Q: What does LAK on r²SCAN geometries give for an O atom (bonded to 1 Ga and 2 Zn; 3.39 Å from the defect) at an O vacancy (charge 0; the missing O was bonded to 1 In and 2 Ga; nearest metals Ga at 1.7 Å, In at 2.0 Å, Ga at 2.1 Å, Ga at 3.0 Å and Zn at 3.3 Å) in amorphous InGaZnO$_4$ cooled from the melt at 270 K/ps (remark: such values missed their lab check; a learned potential made the glass)?
A: The quadrupole coupling C_Q of ¹⁷O is 4.51 MHz.